Q: What does HSE06 give for a substitutional Ga impurity at the P site in cubic indium phosphide [F-43m, No. 216] (charge -1, spin 1/2, about C1 symmetry, nucleus: P with 4 In at 2.56 to 2.57 Å, 4.24 Å from the atom with the most spin) (remark: the isotropic part lacks core polarization)?
A: The isotropic ³¹P hyperfine coupling constant is 63.1 MHz and the ³¹P dipolar HFC A_dip (A∥ = A_iso + 2A_dip) is 19.0 MHz.